## SiS$_2$ (No. 5), Ge replacing Si (Ge$_\text{Si}$) (site 1 of 2), 1 in 16
LDA results
computed widest gap near the Fermi level: 2.114 eV
computed gap between filled and empty levels: 2.114 eV

## AgCd$_2$GaTe$_4$ (No. 121), Zn replacing Ga (Zn$_\text{Ga}$), 1 in 4
r2SCAN+rVV10 results
computed widest gap near the Fermi level: 1.021 eV
computed gap between filled and empty levels: 0.000 eV

## Sn$_2$Ge$_3$S$_2$Se$_3$ (No. 8)
r2SCAN results
computed widest gap near the Fermi level: 0.259 eV
computed gap between filled and empty levels: 0.259 eV

## Sr2CoTeO6 (P21/c), Cr substituting for Co, 1 in 4
HSE06 results
remark: doubtful: the moment doesn't fit the electron count, so bands are partly filled on this k-mesh
computed widest gap near the Fermi level: 2.359 eV
computed gap between filled and empty levels: 0.000 eV
net spin moment of the cell: 12.75 μB
largest spin moment on one atom: 2.969 μB

## NaCu2H2Se2O10 (C2/m), neutral H vacancy, 34-atom cell
revPBE0 results
remark: doubtful
computed widest gap near the Fermi level: 1.272 eV

## KAg$_3$ZrSe$_4$ (No. 215), Cd replacing Ag (Cd$_\text{Ag}$), 16.7% Cd
r2SCAN+D3(BJ) results
computed widest gap near the Fermi level: 1.052 eV
computed gap between filled and empty levels: 0.000 eV

## half-Heusler TiPtGe, Te replacing Ge (Te$_\text{Ge}$), 12.5% Te
HSE06 results
remark: doubtful: the moment doesn't fit the electron count, so bands are partly filled on this k-mesh
computed widest gap near the Fermi level: 1.302 eV
computed gap between filled and empty levels: 0.000 eV
net spin moment of the cell: 1.002 μB
largest spin moment on one atom: 0.125 μB

## tetragonal AsBr5Cs2 (I4mm), neutral bromine vacancy (V_Br) (site 1 of 2), 32-atom supercell
GW (G0W0@r2SCAN) results
computed widest gap near the Fermi level: 3.293 eV
computed gap between filled and empty levels: 3.293 eV

## CsNaTlBi (R3m)
PBEsol results
computed widest gap near the Fermi level: 0.511 eV
computed gap between filled and empty levels: 0.511 eV

## MgCd$_2$Zn$_3$S$_6$ (No. 156), Se replacing S (Se$_\text{S}$) (site 3 of 6), 1 in 24
PBEsol results
computed widest gap near the Fermi level: 1.248 eV
computed gap between filled and empty levels: 1.248 eV

## Ga$_2$AlPAs$_2$ (No. 156), neutral Al vacancy (V$_\text{Al}$) (next to 1 As and 3 P), 48-atom cell
HSE06 results
remark: doubtful: the moment doesn't fit the electron count, so bands are partly filled on this k-mesh
computed widest gap near the Fermi level: 0.642 eV
computed gap between filled and empty levels: 0.000 eV
net spin moment of the cell: 1.5 μB
largest spin moment on one atom: 0.238 μB

## Cs$_3$Li$_2$Br$_5$ (No. 44), neutral Li interstitial (Li$_\text{i}$), 30-atom cell
r2SCAN+rVV10 results
computed widest gap near the Fermi level: 4.188 eV
computed gap between filled and empty levels: 0.096 eV

## Ge2N2O (Cm)
PBEsol results
computed widest gap near the Fermi level: 2.758 eV
computed gap between filled and empty levels: 2.758 eV

## KAgF$_4$ (No. 140), neutral Ag vacancy (V$_\text{Ag}$), 24-atom cell
HSE06 results
remark: doubtful
computed widest gap near the Fermi level: 1.357 eV

## NiWO4 (P2/c), Au substituting for Ni, 1 in 4
r2SCAN+rVV10 results
remark: not the ground state
computed widest gap near the Fermi level: 0.523 eV
computed gap between filled and empty levels: 0.000 eV
expt.: undoped NiWO4 (wolframite, P2/c): band gap = 2.97 eV

## Mg$_2$GaPN$_4$ (No. 31), Hg replacing Ga (Hg$_\text{Ga}$), 1 in 4
HSE06 results
remark: doubtful: the cell isn't fully relaxed
computed widest gap near the Fermi level: 2.295 eV
computed gap between filled and empty levels: 0.957 eV
net spin moment of the cell: 1 μB
largest spin moment on one atom: 0.442 μB

## CdZn$_5$O$_6$ (No. 21), neutral O vacancy (V$_\text{O}$) (next to 1 Cd and 3 Zn), 24-atom cell
r2SCAN results
computed widest gap near the Fermi level: 1.548 eV
computed gap between filled and empty levels: 1.548 eV

## CdAl$_2$S$_3$Se (No. 1), Cl replacing Se (Cl$_\text{Se}$), 1 in 5
r2SCAN+D4 results
computed widest gap near the Fermi level: 2.769 eV
computed gap between filled and empty levels: 0.000 eV

## Cd$_3$SbBr$_3$ (No. 6), Ga replacing Cd (Ga$_\text{Cd}$) (site 1 of 3), 1 in 12
HSE06 results
computed widest gap near the Fermi level: 1.079 eV
computed gap between filled and empty levels: 0.000 eV

## BaTeI (No. 12), neutral Ba vacancy (V$_\text{Ba}$), 30-atom cell
PBEsol results
computed widest gap near the Fermi level: 1.034 eV
computed gap between filled and empty levels: 1.034 eV

## Ba2InTaO6 (Fm-3m), Ca substituting for Ba, 25% Ca
HSE06 results
computed widest gap near the Fermi level: 5.821 eV
computed gap between filled and empty levels: 5.821 eV

## Zn$_2$SiO$_4$-II, Ag replacing Si (Ag$_\text{Si}$), 1 in 8
PBEsol results
computed widest gap near the Fermi level: 1.536 eV
computed gap between filled and empty levels: 0.358 eV
expt.: undoped Zn2SiO4 (willemite, R-3): band gap = 5.4 eV

## In$_2$GaAl$_3$As$_6$ (No. 157)
HSE06 results
computed widest gap near the Fermi level: 1.559 eV
computed gap between filled and empty levels: 1.559 eV

## HgB$_4$O$_7$ (No. 31), neutral Hg vacancy (V$_\text{Hg}$), 48-atom cell
DD-RSH-CAM results
computed widest gap near the Fermi level: 4.269 eV
computed gap between filled and empty levels: 3.356 eV
net spin moment of the cell: 2 μB
largest spin moment on one atom: 0.478 μB